| Formula | Symmetry | Case | Method | Remark | Result |
|---|---|---|---|---|---|
| monoclinic Ge4Te3Se | #13 | - | HSE06 hybrid DFT | - | calculated direct gap Eg^dir 0.67 eV; calculated Eg^SOC 0.55 eV |
| Fe14GaAl | Cmmm | - | r2SCAN meta-GGA | - | E_f -0.06 eV atom⁻¹ |
| rhombohedral Nb2Ti2C3Cl2 | #160 | - | isotropic Eliashberg theory in r²SCAN | - | Tc (isotropic Migdal–Eliashberg) 1.0 K |
| monoclinic AlGa3O6 | #8 | temperature: 300, carriers: electrons, doping: 19 | AMSET in r²SCAN with spin-orbit coupling | - | electron mobility at 300 K (AMSET) 202 cm²/(V s); AMSET-predicted Seebeck coefficient α at 300 K for 10¹⁹ cm⁻³ electron doping -128 μV/K; AMSET-calculated power factor (PF) at 300 K, maximised over electron concentration 3.5 μW/(cm K²) |
| orthorhombic Hf2Si3(011) | #59 | - | r²SCAN+rVV10 | - | surface energy σ 1.87 J/m² |
| Hf3Ge | P42/n | (121) surface | r2SCAN meta-GGA | - | workfunction 3.93 eV |
| tetragonal TaCuAg2Se4 | #111 | - | HSE06 hybrid DFT | - | calculated bandgap energy 2.38 eV |
| hexagonal NiLaAsO6 | #188 | - | r2SCAN meta-GGA | - | proportion of the positive part of the thermal expansion coefficient α at 300 K cancelled by phonons with Grüneisen parameter γ < 0, from the r2SCAN functional 4 %; r2SCAN full-QHA average linear CTE at 300 K 4.3 10⁻⁶/K |
| tetragonal Sc2SiS | #141 | - | r2SCAN meta-GGA | - | mass per unit volume 3.25 g/cc; energy relative to competing phases 62 meV per atom; cohesive energy of the solid 5.36 eV atom⁻¹; electronic DOS g(EF) 0.18 per eV per atom |
| orthorhombic PtGeIrAsS2 | #29 | - | r²SCAN+rVV10 | - | lattice thermal conductivity κa at 300 K from r2SCAN BTE calculations 27.65 W/(m K); r2SCAN lattice thermal conductivity κL in the b direction at 300 K from the phonon Boltzmann equation 21.32 W/(m K); lattice contribution to the c-axis thermal conductivity at 300 K from Boltzmann transport theory at the r2SCAN level 29.58 W/(m K); mean free path above which phonons carry half of the heat at 300 K (Boltzmann transport, r²SCAN) 190.2 nm; κL (avg., isotopically pure, 300 K, r2SCAN-BTE) 26.82 W/(m K); four-phonon scattering rate of heat-carrying phonons normalized to their total rate at 300 K (Boltzmann equation, r2SCAN functional) 2.3 % |
| Ta2FeCoSnSb | R3m | temperature: 300 | Boltzmann equation in r²SCAN+rVV10 | - | average κ_lat (r2SCAN+vdW, 300 K) 24.7 W/(m K); lowest principal lattice thermal conductivity at 300 K from the phonon Boltzmann equation with r2SCAN force constants 24.71 W/(m K); max-to-min anisotropy ratio of the phonon thermal conductivity at 300 K from r²SCAN BTE calculations 1.00; average relative linewidth ⟨Γ/ω⟩ at 300 K from the r2SCAN phonon Boltzmann equation 0.43 %; coherence fraction κC/(κP + κC) at 300 K from r2SCAN BTE calculations 0.50 % |
| tetragonal ZnGeN2 | #122 | temperature: 300 | Boltzmann equation in r²SCAN | - | orientation-averaged phonon thermal conductivity at 300 K from r²SCAN Boltzmann transport calculations 64.18 W/(m K); smallest principal value of the lattice thermal conductivity tensor at 300 K calculated with the r²SCAN functional 61.6 W/(m K); max-to-min anisotropy ratio of the phonon thermal conductivity at 300 K from r²SCAN BTE calculations 1.13; average relative linewidth ⟨Γ/ω⟩ at 300 K from the r2SCAN phonon Boltzmann equation 0.65 %; coherence fraction κC/(κP + κC) at 300 K from r2SCAN BTE calculations 0.51 % |
| tetragonal Ag3CuMg4Sb4 | #120 | - | r2SCAN meta-GGA | - | volume 21.7 Å^3/atom |
| CrTiN2 | R-3m | - | r²SCAN, Reuss's bound at 300 K | - | r2SCAN Reuss-averaged bulk modulus at 300 K 266.6 GPa |
| Tl2Pb2Cu2GeSiO8 | P-1 | - | r²SCAN+U | - | calculated direct gap Eg^dir 2.27 eV |
| AgCd2GaTe4 | I-42m | - | r²SCAN+rVV10 | - | volume 32.3 Å^3/atom |
| Ti4MoC5 | I4/m | spin-orbit: if heavy | r2SCAN meta-GGA | - | α²F-weighted log-average phonon energy from r2SCAN, including any correction for SOC 26.5 meV; clean-limit London penetration depth (r2SCAN, with any spin-orbit correction) 58 nm; coherence length ξ of the defect-free superconductor from r2SCAN, with any correction for spin-orbit interaction 73 nm; r2SCAN pairing gap variation over the Fermi surface, with spin-orbit correction if any 59 %; product λ⟨ω²⟩ of EPC constant and mean square phonon frequency in r2SCAN, with any SOC correction 1212 meV² |
| cubic AgBa2P(211) | #225 | - | r²SCAN+rVV10 | - | surface energy σ 0.65 J/m² |
| tetragonal ZnGeTeO6 | #102 | - | r2SCAN meta-GGA | - | volume 10.4 Å^3/atom |
| hexagonal ZrBaS3(10-13) | #194 | - | r²SCAN+U | perhaps lowered by a distortion | surface energy σ 0.63 J/m² |
| hexagonal AlBaGe(20-23) | #194 | - | r2SCAN meta-GGA | - | surface energy σ 0.69 J/m² |
| tetragonal NbTa2B2(301) | #127 | - | r2SCAN meta-GGA | - | workfunction 4.09 eV |
| MnPd6Tl | I4mm | - | phonons alone in PBEsol, with the spins held in order, at 300 K | - | electron mean free path due to electron-phonon scattering at 300 K 15.7 nm; resistivity due to electron-phonon scattering at 300 K 17.96 micro-ohm cm |
| Mg3Rh3In | R-3m | - | r2SCAN meta-GGA | - | mass per unit volume 6.85 g/cc; energy relative to competing phases 6 meV per atom; electronic DOS g(EF) 0.29 per eV per atom |